PET-OMAD-S (machine-learned potential) gives ordered Ta0.5Nb0.5N (P-6m2) an elastic stiffness coefficient c44 of 202.0 GPa, a VRH Poisson's ratio of 0.254, a longitudinal wave speed c_L in a polycrystal of 6.742 km s⁻¹, a shear sound speed (polycrystalline) of 3.874 km s⁻¹ and a Debye temperature derived from elastic moduli of 586.1 K.

PET-OMat-S (machine-learned potential) gives ordered Fe2Sb0.5As0.5 (P4mm) an elastic stiffness coefficient c44 of 11.44 GPa.

PET-OMAD-S (machine-learned potential) predicts that Ba2CaWO6 (I4/m) has an elastic stiffness coefficient c44 of 34.06 GPa and a VRH Poisson's ratio of 0.307.

SevenNet-l3i5 (machine-learned potential) predicts that Ge3Sn3N8 (R-3m) has an elastic stiffness coefficient c44 of 96.39 GPa, a VRH Poisson's ratio of 0.261, a H_V (empirical estimate) of 15.52 GPa, a longitudinal wave speed c_L in a polycrystal of 6.842 km s⁻¹, a shear sound speed (polycrystalline) of 3.892 km s⁻¹ and a Debye temperature derived from elastic moduli of 562.7 K.

DFT-r2SCAN predicts that CoCuAl2 (Fm-3m) has an elastic stiffness coefficient c44 of 127.0 GPa, a VRH Poisson's ratio of 0.303, a longitudinal wave speed c_L in a polycrystal of 6.605 km s⁻¹, a shear sound speed (polycrystalline) of 3.512 km s⁻¹ and a Debye temperature derived from elastic moduli of 509.6 K.

GFN1-xTB (tight binding) gives rhombohedral graphite (C) (R-3m) (initial space group C2/m) an elastic stiffness coefficient c44 of 1.08 GPa, an energy relative to the R-3m (form 1) phase of -1.05 meV atom⁻¹ and a VRH Poisson's ratio of 0.246. In the lab, C (diamond, Fd-3m) shows a Poisson's ratio of 0.07 (CVD).

DFT-PBEsol gives Au (I4/mmm) an elastic stiffness coefficient c44 of 44.41 GPa.

DFT-PBE predicts that Pb3S2Se (P-3m1) has an elastic stiffness coefficient c44 of 42.87 GPa, a VRH Poisson's ratio of 0.252, a longitudinal wave speed c_L in a polycrystal of 3.480 km s⁻¹, a shear sound speed (polycrystalline) of 2.003 km s⁻¹ and a Debye temperature derived from elastic moduli of 218.1 K.

MACE-MPA-0 (machine-learned potential) gives InBi (P4/nmm) an elastic stiffness coefficient c44 of 19.70 GPa, a VRH Poisson's ratio of 0.282, a longitudinal wave speed c_L in a polycrystal of 2.066 km s⁻¹, a shear sound speed (polycrystalline) of 1.139 km s⁻¹ and a Debye temperature derived from elastic moduli of 119.3 K. In the lab, it shows a Debye temperature of 140 K (B10 tetragonal, calorimetric, low-temperature limit).

PET-MAD-S 1.6 (machine-learned potential) predicts that BaAlSn (P-6m2) has an elastic stiffness coefficient c44 of 27.63 GPa, a VRH Poisson's ratio of 0.229, a longitudinal wave speed c_L in a polycrystal of 4.000 km s⁻¹, a shear sound speed (polycrystalline) of 2.373 km s⁻¹ and a Debye temperature derived from elastic moduli of 245.2 K.

PET-MAD-S 1.6 (machine-learned potential) gives In2AlSb3 (P-3m1) an elastic stiffness coefficient c44 of 35.64 GPa, a VRH Poisson's ratio of 0.304, a longitudinal wave speed c_L in a polycrystal of 3.659 km s⁻¹, a shear sound speed (polycrystalline) of 1.942 km s⁻¹ and a Debye temperature derived from elastic moduli of 216.7 K.

WC gives L12 TiZn3 (Pm-3m) an elastic stiffness coefficient c44 of 95.70 GPa, a VRH Poisson's ratio of 0.301, a longitudinal wave speed c_L in a polycrystal of 5.262 km s⁻¹, a shear sound speed (polycrystalline) of 2.809 km s⁻¹ and a Debye temperature derived from elastic moduli of 385.7 K.

SevenNet-0 (machine-learned potential) predicts that Ba2SnZrO6 (P4/mmm) has an elastic stiffness coefficient c44 of 80.86 GPa.

PET-OMat-S (machine-learned potential) gives Ga2AlN3 (P-3m1) (keeping the Sc2AlN3 lattice) an elastic stiffness coefficient c44 of 69.88 GPa.

PET-OMat-S (machine-learned potential) gives PbLi6Sc (R-3m) an elastic stiffness coefficient c44 of 4.97 GPa, a VRH Poisson's ratio of 0.338, a longitudinal wave speed c_L in a polycrystal of 3.325 km s⁻¹, a shear sound speed (polycrystalline) of 1.643 km s⁻¹ and a Debye temperature derived from elastic moduli of 203.2 K.

PET-OMat-S (machine-learned potential) gives MnCo6Ni5 (P3m1) an elastic stiffness coefficient c44 of 74.37 GPa.